Simulation summary

Formula, Symmetry, Functional, Electron effective mass mn* (density of states) [m0], Conduction-band effective DOS at room temperature [cm^-3], Energy of the next conduction band above the lowest one [eV], mh* [m0], DOS effective mass m*_DOS (holes) [m0], Effective density of states in the valence band at room temperature [cm^-3]
Ag2PtCl2F4, C2/m, DFT-r2SCAN, 2.0, 6.9e+19, 1.26, 3.0, 8.8, 6.5e+20